DFT results

Compound  Space group  Theory  Average nearest-neighbor distance at the 6-coordinate Hf site [Å]
monoclinic HfPtS₂Te₂  Cm, #8  GGA-PBEsol  2.700
HfSi3O8  C2/m  GGA-PBEsol  2.044
monoclinic Pb₂HfTiO₆  P2₁/c, #14  GGA-PBEsol  2.069
monoclinic HfPtS₄  P2/m, #10  r2SCAN+D3(BJ)  2.530